Calculated properties

Crystal; System; Theory; Remark; Shortest Al(adsorbate)-F(surface) bond length [Å]; Largest adsorption-induced change in Al-C bond length [Å]
AlMe3 adsorbed on amorphous SiO2 with 4.1 F per nm²; adsorbed as the whole molecule, 0.69 per square nanometre; r2SCAN+rVV10; "one small patch, and a learned potential made the glass; the surface is metastable, as it has a lower form; at best metastable, as a reacted form is lower in r2SCAN+rVV10"; 2.26; 0.011